{"compound": "Ge (111) surface", "system": "16.6 Å film, hydrogen-capped", "method": "LDA", "electron affinity χ [eV]": 3.42}
{"compound": "PdNi3Ge2Si2", "space_group": "Pm", "method": "PBE", "density of states within about 0.4 eV of the Fermi energy [states/eV per atom]": 0.316}
{"compound": "trigonal Al3Ga2InN6", "space_group": "P31m, #157", "method": "r²SCAN", "highest Gamma-point phonon wavenumber of the calculated cell [cm⁻¹]": 722.9, "mixing energy relative to GaAlN2 and InAlN2 in the P3m1 structure [meV atom⁻¹]": -8.485}
{"compound": "orthorhombic Co4GdNi", "space_group": "Cmmm, #65", "method": "MACE-MPA-0 (machine-learned potential)", "bulk modulus K [GPa]": 155}
{"compound": "monoclinic Al3As6GaIn2", "space_group": "C2/m, #12", "method": "r²SCAN", "density of states within about 0.4 eV of the Fermi energy [states/eV per atom]": 0.319}
{"compound": "triclinic Hg3S4Se2Zn3", "space_group": "P1, #1", "method": "PBE", "volume per atom [Å³/atom]": 24.8}
{"compound": "monoclinic MoNb2S10W2", "space_group": "Cm, #8", "system": "nanosheet, 1 layer", "method": "r2SCAN+D3(BJ)", "theoretical Eg [eV]": 0.00}
{"compound": "TaSe2", "system": "neutral Se vacancy in a sheet, 36-atom cell, Se-rich", "method": "PET-OMAD-S (machine-learned potential)", "formation energy [eV]": 1.94}